Simulation summary

At the DFT (PBEsol) level, tetragonal Mg2CdHgSe4 (I-4) shows a directionally averaged hole effective mass (harmonic mean) of 0.294 m_0, an arithmetic mean of the Voigt and Reuss shear moduli of 14.69 GPa, a Young's modulus (Voigt–Reuss–Hill average) of 40.10 GPa, a C11 of 59.84 GPa, a C12 of 43.57 GPa and a C13 of 44.02 GPa.
At the r2SCAN+D3(BJ) level, the (100) surface of tetragonal MgAg2SiS4 (I-42m) (t_film = 5.5 Å) shows a VBM depth below vacuum of 5.94 eV.
According to hybrid DFT (HSE06), Si_Al in hexagonal HfTiPd4Al2 (P-6m2) (1/8 substitution) has a substitution energy E_sub of 0.11 eV.
At the LC-ωPBE level, trigonal Ba3SrTa2O9 (P-3m1) shows a theoretical widest gap in the density of states around E_F of 10.46 eV and a theoretical E_LUMO − E_HOMO of 10.46 eV.
According to PBE0, Sb substituting for S (site 2 of 3) in Ga8Te5S3 (P3m1) (1 in 9) (remark: doubtful) has a total spin magnetic moment of the cell of 1 μ_B.
At the r2SCAN+SOC level, Al_B in orthorhombic Pt3B (P222_1) (1/8 substitution) (remark: doubtful: it includes the strain energy of another functional's geometry) shows a substitution energy E_sub of 0.06 eV.
According to hybrid DFT (HSE06), the (010) surface of rhombohedral In4GaTe3Se2 (R3m) (t_film = 4.2 Å) has a VBM depth below vacuum of 4.92 eV.
According to SOGGA, the (001) surface of tetragonal CaCu4P2 (P4_2/mnm) (t_film = 5.6 Å) (remark: doubtful: it includes the strain energy of another functional's geometry) has a surface energy of 1.39 J m-2.
At the DFT-LDA level, a (110) film of KNa2P (film thickness ~8 Å, plane indexed on the ordered lattice) shows an electron affinity χ of 2.60 eV.
According to r2SCAN+rVV10, Ca_Mg in rhombohedral MgSc2MnO6 (R-3) (1/4 substitution) has a theoretical widest gap in the density of states around E_F of 2.737 eV and a theoretical E_LUMO − E_HOMO of 2.737 eV.
According to DFT (r2SCAN), the (11-20) surface of hexagonal Rh2Zn4GeSi (P-6m2) (t_film = 6.1 Å) (remark: doubtful: the cells may differ in a second way, such as a distortion that only some of them made, so their differences needn't come from the stated change) has a surface energy of 1.38 J m-2.
According to DFT (PBEsol), P_Se in monoclinic ordered GeSe0.25Te0.75 (Cm) (1/4 substitution) has a substitution energy E_sub of 0.81 eV.
According to MACE-MPA-0 (machine-learned potential), monoclinic Sc5SiSe5 (C2/m) has a V/N of 22.1 Å^3/atom.
At the DFT (PBEsol) level, Co_Ni in tetragonal Ni2GaSi (P4/mmm) (1/16 substitution) shows a substitution energy E_sub of -0.06 eV.
According to hybrid DFT (HSE06), rhombohedral SrPdF6 (R-3m) has a cell length a of 7.301 Å, a c lattice constant of 6.954 Å, a crystal density of 4.781 g cm⁻³, an average nearest-neighbor distance of 2.002 Å and a minimum nearest-neighbour distance of 1.898 Å.
According to DFT (PBEsol), V_O⁰ (site 2 of 4) in monoclinic BaLaFeBiO6 (Cm) (relative to the pure elements, supercell of 30 atoms) has a formation enthalpy of 1.71 eV.
At the DFT (r2SCAN) level, the (11-20) surface of rhombohedral LaAuO (R-3m) (t_film = 6.1 Å) shows a VBM depth below vacuum of 3.63 eV.
At the N12-SX level, Ag substituting for Cu in Zr3NiCu2Al3 (P31m) (1 in 6) shows a density of states N(E) averaged over approximately E_F ± 0.4 eV of 0.377 states/eV per atom.
At the DFT (PBEsol) level, the (110) surface of monoclinic Ba2Mg3Pt2 (C2/m) (t_film = 12.0 Å) shows a work function φ of 2.46 eV.
According to DFT-LDA, As_S (site 6 of 7) in monoclinic TiMo3S7Se (Pm) (1/28 substitution) has a density of states N(E) averaged over approximately E_F ± 0.4 eV of 0.332 states/eV per atom.
According to PET-OMat-S (machine-learned potential), the (100) surface of TlSe-type In0.5Ga0.5Te (t_film = 8.3 Å) has a surface energy of 0.10 J m-2.
According to DFT (PBEsol), Bi_P⁰ in triclinic Ba5Bi2P (P-1) (32 atoms per supercell) has a density of states N(E) averaged over approximately E_F ± 0.4 eV of 0.603 states/eV per atom.
At the DFT (PBEsol) level, the (100) surface of UBC (Cmcm) (5.4 Å film) shows a density of states N(E) averaged over approximately E_F ± 0.2 eV of 1.391 states/eV per atom.
At the DFT (r2SCAN) level, Co_Cu in tetragonal Cu6GaO8 (I4/mmm) (1/12 substitution) shows a maximum atom-resolved spin moment of 1.283 μ_B.
According to DFT (PBEsol), monoclinic La6NO5 (C2/m) has a formation energy of -2.72 eV per atom.
At the DFT (r2SCAN) level, monoclinic Ba2SiS4 (P2_1/m) shows a V/N of 27.3 Å^3/atom.
At the DFT (PBEsol) level, a neutral Ba vacancy (site 1 of 2) in Ba3Ti2PbO9 (Amm2) (30-atom cell) (remark: doubtful: the moment doesn't fit the electron count, so bands are partly filled on this k-mesh) shows a total spin magnetic moment of the cell of 1.354 μ_B and a maximum atom-resolved spin moment of 0.160 μ_B.
According to SCAN, Hg_Tl in monoclinic Cs2TlAs (P2_1/m) (with 25% mercury) (remark: doubtful: the moment doesn't fit the electron count, so bands are partly filled on this k-mesh) has a theoretical E_LUMO − E_HOMO of 0.000 eV.
According to DFT (PBEsol), Zr_Co in tetragonal CoSn2 (I4/mcm) (1/8 substitution) has a density of states N(E) averaged over approximately E_F ± 0.4 eV of 0.605 states/eV per atom.
At the DFT (PBEsol) level, B_O in tetragonal La2Y2Ge2O (I4/mmm) (1/5 substitution) shows a substitution energy E_sub of 6.50 eV.
At the DFT (PBEsol) level, tetragonal NdRh2Ge2 (I4/mmm) shows a cell length a of 4.111 Å, a c lattice constant of 10.49 Å, a crystal density of 9.282 g cm⁻³, an average nearest-neighbor distance of 2.588 Å and a minimum nearest-neighbour distance of 2.438 Å. In the lab, it shows a = 4.143, c = 10.408 Å (CeAl2Ga2 type).
At the hybrid DFT (HSE06) level, V_Sn⁰ (next to 4 Se and 2 Te) in orthorhombic PbSnSeTe (Pmm2) (relative to the pure elements, supercell of 32 atoms) (remark: doubtful: it includes the strain energy of another functional's geometry) shows a formation enthalpy of 1.16 eV.